When BiAlTe3 (P21/m) is calculated with r2SCAN+D3(BJ)-ATM, the calculated E_g^dir is 0.435 eV.

We ran HSE06 on the (101) surface plane of tetragonal Ga2Ca3O6 (I4/mmm, no. 139) (11.1 Å thick film) and found that its calculated E_g^dir is 3.891 eV.

We ran HSE06 on the (010) surface plane of monoclinic BaN6 (P2_1/m, no. 11) (6.5 Å thick film) and found that its calculated E_g^dir is 4.932 eV.

When a two-dimensional (2D) nanosheet of monoclinic TiHfS2Se2 (C2/m, no. 12) (number of layers: 1) is calculated with HSE06+D3, the calculated E_g^dir is 0.833 eV.

We ran HSE06 on the (110) surface plane of cubic IrCs3H6 (Fm-3m, no. 225) (12.7 Å thick film) and found that its calculated E_g^dir is 2.663 eV.

When a two-dimensional (2D) nanosheet of monoclinic Hf2S3Te (Pm, no. 6) (number of layers: 1) is calculated with rVV10 (remark: doubtful: the gap is so narrow that the bands may be crossed or inverted), the calculated E_g^dir is 0.178 eV.

When the (010) surface plane of monoclinic BiScSe3 (P2_1/m, no. 11) (7.9 Å thick film) is calculated with PBEsol, the calculated E_g^dir is 1.197 eV.

When a sheet of PtS2Cl2 (C2/m) (3 layers) is calculated with rVV10, the calculated E_g^dir is 0.824 eV.

We ran HSE06 on the (001) surface of Ga4SiO8 (C2/m) (15.1 Å film) and found that its calculated E_g^dir is 2.914 eV.

When the (101) surface plane of tetragonal SrRbCl2Br (P4/mbm, no. 127) (7.0 Å thick film) is calculated with PBEsol (remark: doubtful: the cells may differ in a second way, such as a distortion that only some of them made, so their differences needn't come from the stated change), the calculated E_g^dir is 4.309 eV.

We ran HISS on a two-dimensional (2D) nanosheet of monoclinic SnHf2SSe5 (Cm, no. 8) (2L) and found that its calculated E_g^dir is 1.748 eV.

When HfTi2SiO8 (Imm2) is calculated with LDA, the calculated E_g^dir is 1.667 eV.

When the (010) surface plane of orthorhombic RbC (Pnma, no. 62) (11.7 Å thick film) is calculated with HSE06, the calculated E_g^dir is 3.131 eV.

When cubic AlIrTiMg (F-43m, no. 216) is calculated with r2SCAN, the calculated E_g^dir is 1.476 eV.

When the (11-20) surface of Cd2HgZn2Se5 (R3m) (6.3 Å film) is calculated with SG4, the calculated E_g^dir is 1.418 eV.

We ran HSE06 on orthorhombic MgCa2AsSb (Cmc2_1, no. 36) and found that its calculated E_g^dir is 1.789 eV.

When bulk Ti2CeO6 (C2/m) is measured, the band gap is 2.7 eV. When the (11-20) surface plane of trigonal Ti2CeO6 (P-31m, no. 162) (5.1 Å thick film) is calculated with r2SCAN+rVV10, the calculated E_g^dir is 1.819 eV.

When KNaCd2Sb2 (P-3m1) is calculated with OFR2 (remark: doubtful: the gap is so narrow that the bands may be crossed or inverted), the calculated E_g^dir is 0.120 eV.

When the (11-20) surface plane of rhombohedral PtZnLa2O6 (R-3, no. 148) (11.4 Å thick film) is calculated with HISS+SOC, the calculated E_g^dir is 2.962 eV.

We ran LDA on a sheet of SbInSeTe2 (R3m) (1 layer) and found that its calculated E_g^dir is 0.599 eV.

When a two-dimensional (2D) nanosheet of trigonal SnHf2S6 (P-31m, no. 162) (2L) is calculated with HSE12s, the calculated E_g^dir is 2.062 eV.

When monoclinic TaLuO4 (C2/m, no. 12) is calculated with HSE06, the calculated E_g^dir is 6.051 eV.

When a two-dimensional (2D) nanosheet of orthorhombic GeO (Pca2_1, no. 29) (number of layers: 1) is calculated with HSE06, the calculated E_g^dir is 4.522 eV and the directionally averaged hole effective mass (harmonic mean) is 1.899 m₀.

When the (001) surface of CdAs2 (P41212) (10.3 Å film) is calculated with HSE06, the calculated E_g^dir is 1.916 eV.